r2SCAN with spin–orbit coupling run on Ca3BN3 [P4/mmm], holes (remark: The undoped crystal's own electrons and holes change the coefficient by 10 μV/K or more up to 10¹⁸ per cm³ at 900 K, and the second set's often at heavier doping and lower temperature too. Those values hang on the gap, and on giving electrons and holes the same relaxation time. r2SCAN usually makes a gap too narrow. HSE06 gives these bands a gap of 1.32 eV) finished: Seebeck coefficient S at T = 600 K and doping concentration 1e+18 cm⁻³ = 662 uV/K, Seebeck coefficient S at T = 600 K and doping concentration 1e+19 cm⁻³ = 465 uV/K, Seebeck coefficient S at T = 600 K and doping concentration 1e+20 cm⁻³ = 267 uV/K, Seebeck coefficient S at T = 600 K and doping concentration 1e+21 cm⁻³ = 81 uV/K
r2SCAN+rVV10 run on PtGeS4 [C2/m], at 600 K finished: size of cubic forces relative to harmonic forces in per cent for classical thermal motion = 19, percentage of the inverse lifetime of heat-carrying phonons due to four-phonon collisions = 6, percentage contribution of tunneling to thermal conductivity = 1